Calculated properties

Within r²SCAN, Hf at the Σ13 (510)[001] symmetric tilt grain boundary in bcc Mo (substituting on the most compressed Mo site, one solute atom per 0.76 nm²) (remark: this method missed its lab check) is found to have an energy change on moving the solute from a substitutional site in bulk Mo to the segregation site of 0.47 eV. Ta at the Mo(110)/bilayer graphene coincidence interface (solute coverage of one atom per 1.12 nm², surface unit cells matched 16:22, relative rotation 6.2°, -0.1% and -2.6% strain on graphene) was studied in RPBE+D4 (remark: not checked against measurements; an idealized interface, with no sites tried inside the graphene; its dispersion energy is unsure; its electronic state is unsure), where its segregation energy at the most stable site, relative to a substitutional site in bulk Mo (negative = favorable segregation) equals -0.06 eV. Si at the coincidence interface of Mo(110) with N-terminated WC-type TaN(0001) (one solute atom per 1.05 nm², matched at 15:14 surface cells, rotated by 0.4°, TaN strained by 1.4% and -0.7%) was studied in r²SCAN (remark: not checked against measurements; an idealized interface, with no sites tried inside the TaN), where its segregation energy at the most stable site, relative to a substitutional site in bulk Mo (negative = favorable segregation) equals -0.29 eV. Within r²SCAN, Be at the Mo(001)/TiN(001) coincidence interface (substitutional solute on the Mo sublattice at 1.8 Å from the interfacial plane, 0.79 nm² per solute, 8:9 supercell matching, rotation 45°, in-plane strain in TiN of -0.7% and -0.7%) (remark: not checked against measurements; an idealized interface, with no sites tried inside the TiN) is found to have an energy change on moving the solute from a substitutional site in bulk Mo to the segregation site of -2.11 eV.